A Ga atom (bonded to 4 O; 3.06 Å from the defect) at an O vacancy (charge +2; the missing O was bonded to 3 Zn; nearest metals Zn at 1.8 Å, Zn at 1.9 Å, Ga at 3.0 Å, Ga at 3.1 Å and Ga at 3.2 Å) in amorphous Ga-Zn oxide (Ga:Zn = 1:2) was studied in LAK on r2SCAN geometries (remark: such values missed their lab check; a learned potential made the glass; includes a lasting rearrangement of the glass), where its quadrupole coupling C_Q of ⁷¹Ga equals 11.4 MHz. Within RPBE on r2SCAN geometries, vacancy-assisted Ag migration in ruthenium monosilicide (space group Pm-3m, #221) (replacing silicon, with a silicon-site vacancy as its partner) (remark: not checked against measurements; may not be converged with the cell's size) is found to have a solute-vacancy binding energy (positive if they attract) of -0.19 eV. A surface O atom (bonded to 3 Hf, and to W of the adsorbate; 1.4 Å below the adsorbate-free surface's top heavy atom) beside the adsorbed product of the step O-W(NtBu)2(NMe2)* + H2O → O-W(NtBu)2(OH)* + HNMe2 (earlier: W(NtBu)2(NMe2)2 binds at O-H and loses NMe2 as HNMe2) on hydroxylated monoclinic HfO2(-111), with 2.3 terminal OH and 2.3 bridging OH per nm² (coverage 0.76 per nm²) was studied in HSE06 ΔSCF on r2SCAN+rVV10 geometries (remark: its lab check passed, but had no case like this; the product may have lower forms), where its core-level O 1s binding energy (from the vacuum level of the adsorbate-free surface, calibrated to one measured line) equals 535.38 eV and its core-level O 1s binding-energy shift (relative to the substrate's own line) equals 0.19 eV. An H atom (neighbours Zn at 1.58 Å (which has 3 O), In at 2.23 Å (5 O); nearest O at 2.47 and 2.54 Å) at interstitial H (charge -1; as H on metal; nearest metals Zn at 1.6 Å, In at 2.2 Å, Zn at 2.6 Å, Ga at 2.7 Å and Ga at 3.1 Å) in a-InGaZnO (In:Ga:Zn = 1:3:6) was studied in HSE06 on r2SCAN geometries (remark: such values missed their lab check, which had only other elements; a learned potential made the glass; usually not the lowest form at this charge; includes a lasting rearrangement of the glass), where its quadrupole coupling C_Q of ²H equals 0.078 MHz and its field-gradient asymmetry η equals 0.09.